We ran DFT (r2SCAN) on an IrNb electrode on a-SiO2 (remark: a learned potential made the glass) and found that its work of separation with slabs frozen at the interface geometry is 1.716 J/m2.

We ran DFT (r2SCAN) on a Ru3Ti electrode on a-SiO2 (remark: a learned potential made the glass) and found that its work of separation with slabs frozen at the interface geometry is 1.360 J/m2.

When a Nb3Ta electrode on a-SiO2 is calculated with DFT (r2SCAN) (remark: a learned potential made the glass), the work of separation with slabs frozen at the interface geometry is 2.202 J/m2.

When Cr3Re on amorphous SiO2 is calculated with DFT (r2SCAN) (remark: a learned potential made the glass), the work of separation with slabs frozen at the interface geometry is 1.660 J/m2.

We ran DFT (r2SCAN) on a Ta3Co electrode on a-SiO2 (remark: a learned potential made the glass) and found that its work of separation with slabs frozen at the interface geometry is 2.016 J/m2.

We ran DFT (r2SCAN) on a Ta3Sc electrode on a-SiO2 (remark: a learned potential made the glass; the effective work function missed its lab check) and found that its work of separation with slabs frozen at the interface geometry is 2.877 J/m2.

When a Zr3Cu electrode on a-SiO2 is calculated with DFT (r2SCAN) (remark: a learned potential made the glass), the work of separation with slabs frozen at the interface geometry is 1.908 J/m2.

When a MgZr electrode on a-SiO2 is calculated with DFT (r2SCAN) (remark: a learned potential made the glass), the work of separation with slabs frozen at the interface geometry is 1.134 J/m2.

We ran DFT (r2SCAN) on a Sc3Be electrode on a-SiO2 (remark: a learned potential made the glass; the effective work function missed its lab check) and found that its work of separation with slabs frozen at the interface geometry is 3.711 J/m2.

We ran DFT (r2SCAN) on crystalline OsPt on amorphous ZrO2 with 7 O/nm² between them (remark: a learned potential made the glass) and found that its work of separation with slabs frozen at the interface geometry is 1.903 J/m2.

When ScW on amorphous SiO2 is calculated with DFT (r2SCAN) (remark: a learned potential made the glass; the effective work function missed its lab check), the work of separation with slabs frozen at the interface geometry is 2.816 J/m2.

We ran DFT (r2SCAN) on a Mo3Lu electrode on a-SiO2 (remark: a learned potential made the glass; the effective work function missed its lab check) and found that its work of separation with slabs frozen at the interface geometry is 2.114 J/m2.